- D022 HfAl<sub>3</sub>, J ⟂ [1-10] within the (111) surface plane, single crystal, diffuse surfaces with p = 0, Strukturbericht D0_22: r²SCAN + a Boltzmann size-effect model (remark: not checked against measurements; its bulk resistivity comes from a calculation that missed its lab check) thin-film resistivity at 295 K (5 nm thick) 24.3 μΩ cm, thin-film resistivity at 295 K (10 nm thick) 17.5 μΩ cm, thin-film resistivity at 295 K (20 nm thick) 13.7 μΩ cm
- β-PbLi, (001) single crystal, transport along [100], fully diffuse surface scattering (p = 0): PBEsol + a Boltzmann size-effect model (remark: not checked against measurements; its bulk resistivity comes from a calculation that missed its lab check; the phonons aren't converged; the lattice has imaginary phonons at 295 K in one or more functionals) thin-film resistivity at 295 K (5 nm thick) 16.8 μΩ cm, thin-film resistivity at 295 K (10 nm thick) 14.7 μΩ cm, thin-film resistivity at 295 K (20 nm thick) 13.6 μΩ cm
- Ru<sub>2</sub>Si [No. 62], (111) single crystal, transport along [1-10], fully diffuse surface scattering (p = 0): r²SCAN + a Boltzmann size-effect model (remark: not checked against measurements; its bulk resistivity comes from a calculation that missed its lab check) thin-film resistivity at 295 K (5 nm thick) 59.1 μΩ cm, thin-film resistivity at 295 K (10 nm thick) 52.5 μΩ cm, thin-film resistivity at 295 K (20 nm thick) 49.0 μΩ cm
- Ni<sub>2</sub>CaGe<sub>2</sub> [No. 139], (101) surface orientation, in-plane transport direction orthogonal to [010], no grain boundaries, purely diffuse surface scattering: r²SCAN + a Boltzmann size-effect model (remark: not checked against measurements; its bulk resistivity comes from a calculation that missed its lab check) thin-film resistivity at 295 K (5 nm thick) 28.0 μΩ cm, thin-film resistivity at 295 K (10 nm thick) 22.2 μΩ cm, thin-film resistivity at 295 K (20 nm thick) 19.3 μΩ cm
- V<sub>2</sub>B<sub>3</sub> [No. 63], (101) surface orientation, in-plane transport direction orthogonal to [10-1], no grain boundaries, purely diffuse surface scattering: r²SCAN + a Boltzmann size-effect model (remark: not checked against measurements; its bulk resistivity comes from a calculation that missed its lab check) thin-film resistivity at 295 K (5 nm thick) 28.7 μΩ cm, thin-film resistivity at 295 K (10 nm thick) 22.9 μΩ cm, thin-film resistivity at 295 K (20 nm thick) 19.7 μΩ cm
- Cu<sub>2</sub>As [No. 129], single-crystalline, specularity parameter p = 0, average over crystal orientations: PBEsol + a Boltzmann size-effect model (remark: not checked against measurements; its bulk resistivity comes from a calculation that missed its lab check) thin-film resistivity at 295 K (5 nm thick) 22.8 μΩ cm, thin-film resistivity at 295 K (10 nm thick) 17.9 μΩ cm, thin-film resistivity at 295 K (20 nm thick) 15.3 μΩ cm, thin-film resistivity at 295 K (50 nm thick) 13.8 μΩ cm
- Ru<sub>2</sub>MgSc<sub>3</sub> [No. 123], (100) surface orientation, in-plane transport direction orthogonal to [010], no grain boundaries, purely diffuse surface scattering: r²SCAN + a Boltzmann size-effect model (remark: not checked against measurements; its bulk resistivity comes from a calculation that missed its lab check) thin-film resistivity at 295 K (5 nm thick) 14.4 μΩ cm, thin-film resistivity at 295 K (10 nm thick) 12.5 μΩ cm, thin-film resistivity at 295 K (20 nm thick) 11.5 μΩ cm
- AuCu3-type YSn3 [Pm-3m], (110) top surface, current along [001], single crystal with fully diffuse surfaces: r²SCAN + a Boltzmann size-effect model (remark: not checked against measurements; its bulk resistivity comes from a calculation that missed its lab check; the phonons aren't converged) thin-film resistivity at 295 K (5 nm thick) 37.6 μΩ cm, thin-film resistivity at 295 K (10 nm thick) 32.6 μΩ cm, thin-film resistivity at 295 K (20 nm thick) 30.2 μΩ cm